DFT (r2SCAN) run on F3 Fr1 Pd1 (#221) finished: energy above hull = 1 meV/atom, density = 7.48 g/cm³, formation energy with spin-orbit coupling = -2.089 eV/atom
r2SCAN+rVV10 run on C6H15ClN4O2 (#1) finished: energy above hull = 85 meV/atom, cohesive energy = 4.27 eV/atom, density = 1.50 g/cm³